Calculated properties

[PET-OMat-S (machine-learned potential)] tetragonal Rh2Sn2Sr (I4/mmm, No. 139), (101) surface, 4.1-Å-thick slab: surface energy = 0.91 J m-2